According to LDA, zirconium monosulfide (ZrS) (P6_3/mmc) has an E_f of -1.93 eV per atom.
According to PBE, Mn3Co3GaGe (P4mm) has a magnetic moment of 1.18 Bohr magnetons per atom.
According to r2SCAN, Hf2PtNiGe2 (P-4m2) has a V/N of 17.8 Å^3/atom.
According to LDA, RuSbBr6 (P-31m) (remark: doubtful: it includes the strain energy of another functional's geometry) has an E_f of -0.70 eV per atom.
At the LAK level, ZrAgTeSe (R3m) shows a computed Eg of 0.00 eV.
At the GFN1-xTB (tight binding) level, PbSi11 (P3m1) shows a V/N of 23.4 Å^3/atom.
According to optB88-vdW, HfZrNb2N4 (Pmm2) (+1% biaxial strain in the (001) plane) has a near-Fermi-level density of states (DOS, window half-width ≈ 0.2 eV) of 0.435 states/eV per atom.
According to PET-MAD-S 1.6 (machine-learned potential), ScPb2PTe6 (Fm-3m) (remark: without LO-TO splitting) has an ω_max(Γ) of 215 cm-1.
According to PET-OMat-S (machine-learned potential), BeGeP2 (I-42d) (-3% uniaxial strain along [001]) has a strain energy of 5.671 meV atom⁻¹ and an axial stress under uniaxial loading (tensile positive) of -3.373 GPa.
At the r2SCAN level, Y2GaAlN4 (P2/m) (remark: without LO-TO splitting) shows an ω_max(Γ) of 629 cm-1.
According to optB88-vdW, Hf3ZrO8 (Amm2) (under uniaxial strain of -0.8% in the [100] direction) has a CBM effective mass of 0.97 m₀.
At the HSEsol level, Ge2VSbS5 (P3m1) (remark: doubtful: the k-points may have missed a band edge, or a crossing of bands) shows a computed Eg of 0.90 eV.